Computed values

(0 1 0) ordered Hf0.5Ti0.5O2 surface [#18], 7.6 Å film / rSCAN (remark: doubtful: it includes the strain energy of another functional's geometry) / surface energy: 1.54 J m⁻²
WHfO5 [#6], under +2% of biaxial strain in the (100) plane (on the ordered crystal's own axes) / r2SCAN meta-GGA (remark: doubtful: the average over energy may be far from the value at the Fermi level itself, and can even change the other way) / average DOS within approximately ±0.4 eV of the Fermi level: 0.028 states/eV per atom